Simulation summary

Calculations on the elementary step SiH2I* → SiHI* + H* at the Co/Si-terminated (110) surface of CoSi2 with optB88-vdW//rev-vdW-DF2 (remark: the same calculation in rev-vdW-DF2 missed its lab check) yield a forward activation barrier from the adsorbed reactant of 0.19 eV.

With optB88-vdW//rev-vdW-DF2, we obtain for SiH2Cl adsorbed on Si-terminated TaSi2(10-12) precovered with 9.2 Cl per nm² (1.53 nm² cell) (remark: the same calculation in rev-vdW-DF2 missed its lab check on clean surfaces; the surface itself rearranges; the layer rearranges into a higher form than its reference, and a lower one may exist; the layer has a lower arrangement that the search missed; may include a further rebuilding of the surface; the layer is metastable) a formation energy relative to SiH4(g), HCl(g) and H2(g) of -0.54 eV and an adsorption energy difference from the bare surface (positive if weaker) of 1.04 eV.

Calculations on S-site Sc in free-standing 2H-WS2 single layer with dielectric-dependent range-separated hybrid r2SCAN (remark: such values missed their lab check) yield a transition level ε(+/0) measured from the VBM of 0.79 eV, a transition level ε(+/0) measured down from the CBM of 2.13 eV, a (+1/0) charge transition level relative to the vacuum level of -5.64 eV, a transition level ε(0/-) measured from the VBM of 2.06 eV, a transition level ε(0/-) measured down from the CBM of 0.87 eV and a (0/-1) charge transition level relative to the vacuum level of -4.37 eV.

Calculations on the (O(i)–Si(C)) defect complex in 4H-silicon carbide (4H polytype, charge -1, spin 1/2, on the hexagonal site of C, about Cs symmetry, nucleus: Si with 1 O at 1.82 Å and 4 Si at 2.15 to 2.24 Å, part of the defect and with the most spin) with HSE06 (remark: this charge is never the stable one) yield a spin-up minus spin-down electron count in the atom's Voronoi cell of 0.208 electrons, a PAW-sphere s spin population of the atom of 0.009 electrons, a p-orbital spin population in the atom's PAW sphere of 0.050 electrons and a d contribution to the site's PAW-sphere spin magnetisation of 0.043 electrons.

Calculations on subsurface phosphorus occupying an interstitial position in Si-terminated PtSi(011) (b < a < c setting, P coverage 1.3 nm⁻², lowest-energy site 2.37–4.73 Å deep) with rev-vdW-DF2 (remark: metastable, as a structure with a displaced host atom lies lower) yield a P z-coordinate relative to the top atoms of the clean slab (positive towards vacuum) of -5.43 Å, a distance from the phosphorus atom to its nearest silicon neighbor of 2.19 Å, a distance from the phosphorus atom to its nearest platinum neighbor of 2.31 Å and a net Bader charge of P of -0.74 e.

Calculations on La on Zr's site next to Ti on Zr's site in monoclinic ZrO2 in P21/c (charge 0, spin 1/2, about C1 symmetry, nucleus: O with 3 Zr at 2.06 to 2.14 Å, 2.68 Å from the atom with the most spin) with HSE06 (remark: a lower, rearranged state exists) yield a ¹⁷O isotropic hyperfine coupling constant of -5.81 MHz, an axial component of the ¹⁷O hyperfine tensor, (A∥ − A_iso)/2 of -4.61 MHz, a spin-up minus spin-down electron count in the atom's Voronoi cell of 0.025 electrons, a PAW-sphere s spin population of the atom of 0.001 electrons and a p-orbital spin population in the atom's PAW sphere of 0.022 electrons.

Calculations on the band of the rock of CH3 bonded to C (4 modes per cell) at the reacting site after the step Ru(dmbd)(CO)3 → Ru(dmbd)(CO)2* + CO* (dmbd = 2,3-dimethylbutadiene) on bare Mo(110) surface (slab model with a cell area of 1.1 nm²) with r2SCAN+rVV10 (remark: the product may have lower forms) yield a portion of the band attributable to the stated motion of 62 %.

Calculations on the [WOF5]²⁻ dianion in the aqueous phase (octahedral, spin multiplicity 2) with B3LYP-D4/C-PCM with no outer waters yield a minimum W–F bond length of 1.989 Å, a longest W–F bond distance of 2.031 Å and a length of the terminal W–oxo bond of 1.740 Å.

Calculations on the conversion of Rh(CH2CHCH2)(CO)2(g) + 8 H2O(g) into elemental Rh(s) + 5 CO2(g) + 21/2 H2(g) with r2SCAN+rVV10//rev-vdW-DF2 (remark: this method missed its lab check, putting depositions too far uphill) yield a ZPE-uncorrected reaction energy (electronic energies only) of 3.01 eV, a free energy of reaction, ΔGr, at 200 °C and a partial pressure of 1 bar for each gas of -1.80 eV, a free energy of reaction, ΔGr, at 300 °C and a partial pressure of 1 bar for each gas of -2.42 eV and a free energy of reaction, ΔGr, at 400 °C and a partial pressure of 1 bar for each gas of -3.08 eV.

With r²SCAN, we obtain for an O atom (bonded to 2 In, 1 Ga and 1 Zn; 2.74 Å from the defect) at an O vacancy holding one H (charge -1; as H on metal; the missing O was bonded to 1 In, 1 Ga and 1 Zn; nearest metals Ga at 1.6 Å, In at 1.9 Å, Zn at 1.9 Å, Ga at 3.2 Å and In at 3.5 Å) in amorphous InGaZnO4 cooled from the melt at 3 K/ps (remark: not checked against measurements; a learned potential made the glass; metals trap two of the electrons, and in HSE06 such forms are almost never as stable as charge +1; includes a lasting rearrangement of the glass; without the cell's charged background, about 0.2 eV higher per unit of positive charge; with the core hole its sign may differ) an O 1s binding energy shift in the initial-state approximation, relative to the O mean in the pristine film of -0.16 eV and an initial-state oxygen 1s core-electron binding energy minus that of the same atom without the defect of -0.31 eV.

Calculations on a single Bi adatom at an A step (with a square microfacet) of Ni(111) with transition-state theory on r2SCAN+rVV10 with RPBE's prefactor (remark: this method missed its lab check on barriers; only a scale, as the barrier is under 3 kT) yield a rate constant k(250 °C) per path for terrace hops of 6.8e+10 s⁻¹ and a rate constant k(400 °C) per path for terrace hops of 1.2e+11 s⁻¹.

Calculations on an O atom (bonded to 1 In and 2 Ga; 2.40 Å from the defect) at interstitial H (charge +1; as a hydroxyl; nearest metals Ga at 2.5 Å, In at 2.6 Å, Ga at 2.6 Å, In at 2.7 Å and In at 2.9 Å) in amorphous indium gallium oxide with an atomic In:Ga ratio of 1:2 with r²SCAN (remark: such values missed their lab check; a learned potential made the glass) yield an electric quadrupole coupling constant C_Q of the O-17 nucleus of 4.36 MHz and a quadrupolar asymmetry of 0.41.

With r²SCAN, we obtain for Cd(i) migration in RuSi (ruthenium monosilicide) in Pm-3m (remark: not checked against measurements; sensitive to the numerical settings) a barrier to long-range 3D migration of 3.03 eV and a highest saddle-point energy along the Cd diffusion path relative to bulk Cd of 11.15 eV.

Calculations on gaseous W(O)Me2 (name: dimethyloxotungsten) with binary-encounter-Bethe (BEB) theory on G0W0 levels//ωB97X-D3(BJ) (remark: not checked against measurements; a ground state's spin is unsure) yield a total electron-impact ionization cross section at the peak of 13.8 Å² and an electron energy at the peak of the ionisation cross section of 73 eV.

Calculations on the aqueous cleavage of the Si-O bond of Si(CH2CH2CF3)(OH)2-OSiH3 (a cluster model of a low-k film or a silane's monolayer) by water (3 further explicit waters, in pure water, associative path) with LC-ωPBE-D3(BJ)/SMD//B3LYP-D4 (remark: this method missed its lab check; the change with temperature is unreliable) yield a log10 of the reaction rate per bond in 1/s from the Eyring equation for pure water at 80 °C of -4.3 and a log10 of the reaction rate per bond in 1/s from the Eyring equation for pure water at 160 °C of -3.1.

With r2SCAN-D4/SMD//B3LYP-D4, we obtain for the aqueous-phase hydrolysis of the Ge-Se linkage by water in the GeH2(OH)-SeGeH3 cluster representing GeSe (3 additional explicit water molecules, pure water, direct pathway without an adduct) (remark: this method missed its lab check; the change with temperature is unreliable) a log10 of the reaction rate per bond in 1/s from the Eyring equation for pure water at 80 °C of 2.1 and a log10 of the reaction rate per bond in 1/s from the Eyring equation for pure water at 160 °C of 2.5.

Calculations on tungsten replacing gold at the pure edge (1/2)⟨110⟩ dislocation in Au (gold) in Fm-3m (1/2⟨110⟩(111) slip system, dislocation line along ⟨112⟩, one defect every 10.0 Å along the dislocation) with RPBE on PBEsol geometries (remark: the same calculation in r2SCAN missed its lab check in other metals; only the best place tried, as it's hardly bound or is repelled) yield a dislocation binding energy Eb (Eb > 0 means attraction) of 0.03 eV.

Calculations on the etch step (*N)SiF3 + HCl(g) + NH3(g) → *NH + NH3(g) + SiClF3(g) (HCl breaking the last Si-N back bond, with NH3 as the proton's relay; once the site has reacted with 2 HF) on NH2/NH-terminated β-Si3N4(0001) (6.0 NH2/nm², 6.0 NH/nm²) (lateral cell size: 1.50 nm²) with HSE06-D3(BJ)//r2SCAN+rVV10 with a CCSD(T) cluster correction (remark: not checked against measurements) yield an E_rxn (non-interacting products minus non-interacting reactants) of -0.10 eV, a reaction energy from separated reactants to adsorbed products of -1.31 eV and a product desorption energy (total for both gas molecules) of 1.21 eV.

Calculations on Ge–Si bond oxidation in Ge(OH)F2-SiH3 (SiGe cluster model) by aqueous H2O2 (3 additional explicit water molecules, 1 M etchant, stepwise oxidation) with ωB97M-V/SMD//B3LYP-D4 (remark: this method missed its lab check; no saddle was found, so a constrained structure stands in for it) yield a Gibbs energy of the first transition state relative to the separated reactants (Si-O forms, Ge-Si breaks and H transfer, 25 °C) of 34.8 kJ/mol.

Calculations on an Al atom (in C2H6Al; bonded to 2 C, and to 2 Al of the surface) of the adsorbed product of the step AlHMe2 → AlMe2* + H* on pristine Al(111) (at a coverage of 0.91/nm²) with PBEsol ΔSCF on r2SCAN+rVV10 geometries (remark: its lab check passed, but had no case like this; the product may have lower forms) yield an Al 2p3/2 core-level binding energy (CLBE, Fermi-level reference, aligned to one measured peak) of 72.41 eV and an Al 2p3/2 CLS relative to the substrate component of -0.23 eV.

With DD-PBE0 on HSE06 geometries, we obtain for the (Ca(Hf)–C(O)) defect complex in monoclinic hafnium oxide (charge -1, spin 1/2, on the O site with 3 Hf at a mean 2.08 Å, about C1 symmetry, nucleus: O with 1 C at 1.47 Å and 3 Hf at 2.19 to 2.23 Å, 1.47 Å from the atom with the most spin) a ¹⁷O isotropic hyperfine coupling constant of -9.68 MHz, an axial component of the ¹⁷O hyperfine tensor, (A∥ − A_iso)/2 of -11.3 MHz, a nuclear quadrupole coupling constant of ¹⁷O of -7.03 MHz and a spin-up minus spin-down electron count in the atom's Voronoi cell of 0.069 electrons.

Calculations on t-HfO2:Y (P42/nmc) with 6.25% Y on the cation sublattice and 1.56% charge-compensating V_O on the O sublattice (in-plane cell vectors of the polar phase's (111) plane scaled by -2% biaxial strain, own orientation of lowest energy, one special quasi-random Hf30Y2O63 cell) with r2SCAN+rVV10 (remark: the tetragonal cell is distorted, and is tetragonal only on average) yield an average bond length lav of Y of 2.311 Å and an average bond length lav of O of 2.136 Å.

With ωB97X-D3(BJ), we obtain for gaseous RhH(C2H4)(GeH3)(acac) (acac: acetylacetonate) a magnitude of the dipole moment of 2.21 D.

Calculations on Fe(i) in wurtzite gallium nitride (spin state with total moment 4 μB for defect charge +2 and 3 μB for defect charge +1) with r²SCAN (remark: such values missed their lab check) yield a free-to-bound emission linewidth at 0 K (hole capture in charge state +1) of 0.31 eV.

Calculations on the non-polar Pbcn phase of Hf0.5Zr0.5O2 with 12.5% of the cations replaced by Sc and 6.25% by W (0 GPa, Hf13Zr13Sc4W2O64 quasirandom supercell, single configuration) with HSE06 on r2SCAN+rVV10 geometries (remark: not checked against measurements) yield an energy of the highest filled state with respect to the polar Pca2_1 phase's, with the anions as the alignment reference of -0.30 eV and a conduction band edge relative to that of the polar Pca21 phase, with levels aligned at the anions of 0.24 eV.

With DD-PBE0 on HSE06 geometries, we obtain for the (Hf(Si)–B(Si)) defect complex in low quartz (silica) (charge 0, spin 1/2, about C1 symmetry, nucleus: Si with 4 O at 1.60 to 1.61 Å, 4.26 Å from the atom with the most spin) (remark: the isotropic part lacks core polarization) a ²⁹Si isotropic hyperfine coupling constant of -1.15 MHz and an anisotropic ²⁹Si hyperfine constant b (A∥ = a + 2b) of -0.21 MHz.

With HSE06 on r2SCAN geometries, we obtain for an In atom (bonded to 5 O; 3.00 Å from the defect) at an O vacancy (charge +2; the missing O was bonded to 3 In and 1 Zn; nearest metals Zn at 2.1 Å, In at 2.4 Å, In at 2.5 Å, In at 3.0 Å and Zn at 3.7 Å) in amorphous indium zinc oxide with an atomic In:Zn ratio of 2:1 (remark: such values missed their lab check, which had only other elements; a learned potential made the glass; includes a lasting rearrangement of the glass) a C_Q (e²qQ/h) of ¹¹⁵In of -328 MHz.

With r²SCAN, we obtain for F(i) migration in VSi2 (vanadium disilicide) in P6222 (at the highest-energy saddle point for 3D diffusion, F coordinated by 2 Si and 1 V) a lower vibrational energy ħω of F perpendicular to the migration path (host atoms fixed) of 48 meV and an energy ħω of the higher of the two F modes transverse to the diffusion path (frozen lattice) of 73 meV.

Calculations on an O atom (bonded to 2 In and 1 Ga; 3.76 Å from the defect) at interstitial H (charge +1; as a hydroxyl; nearest metals Ga at 2.4 Å, Ga at 2.5 Å, Ga at 2.6 Å, In at 2.8 Å and Ga at 2.8 Å) in amorphous indium gallium oxide with an atomic In:Ga ratio of 1:5 with LAK on r2SCAN geometries (remark: such values missed their lab check; a learned potential made the glass) yield an electric quadrupole coupling constant C_Q of the O-17 nucleus of 5.17 MHz.

With r²SCAN, we obtain for an O atom (bonded to 1 In and 3 Zn; 3.04 Å from the defect) at an O vacancy holding one H (charge -1; as H on metal; the missing O was bonded to 2 In and 1 Zn; nearest metals Zn at 1.9 Å, In at 2.1 Å, In at 2.2 Å, Zn at 2.6 Å and Zn at 2.9 Å) in amorphous indium zinc oxide with an atomic In:Zn ratio of 1:3 (remark: not checked against measurements; a learned potential made the glass; it may ionize in a larger cell; metals trap two of the electrons, and in HSE06 such forms are almost never as stable as charge +1; without the cell's charged background, about 0.2 eV higher per unit of positive charge; with the core hole its sign may differ) an O 1s binding energy shift in the initial-state approximation, relative to the O mean in the pristine film of 0.33 eV and an initial-state oxygen 1s core-electron binding energy minus that of the same atom without the defect of 0.03 eV.

With PBEsol ΔSCF on HSE06 geometries, we obtain for an O atom (bonded to 1 Si at 1.62 Å, 1 Zr at 2.17 Å and 1 Hf at 2.45 Å; 2.9 Å from the defect's centre; 0.2 Å into the amorphous SiO2 from the interface) at an O vacancy with added Cl (charge +1; 0.6 Å into the orthorhombic Hf0.5Zr0.5O2 from the interface) in a stack of orthorhombic Hf0.5Zr0.5O2(100) on amorphous SiO2 (remark: atoms' shifts narrowly missed their lab check; one small model of the interface; the alloy is an ordered stand-in; includes this model's interface dipole) an O 1s CLS referenced to the mean line inside the orthorhombic Hf0.5Zr0.5O2 without the defect of 0.77 eV, an initial-state term of the O 1s binding-energy shift relative to the average line in the orthorhombic Hf0.5Zr0.5O2 without the defect of 0.16 eV and a final-state contribution to the O 1s core-level shift relative to the average line inside defect-free orthorhombic Hf0.5Zr0.5O2 of 0.61 eV.

Calculations on H interstitial near the interfaces of ZrO2 on SiO2 on Si(001) (1.4 Å into the amorphous ZrO2 from interface 3, the second interface of SiO2 with ZrO2, bonded to 1 O at charge +1, bonded to 2 Zr at charge -1, Fermi level at the VBM of Si, against H2 molecules) with HSE06 (remark: one site in one model; the H stays a proton, with its electrons on the stack's own atoms; not checked against measurements) yield a formation energy for a defect charge of 0 of 0.95 eV.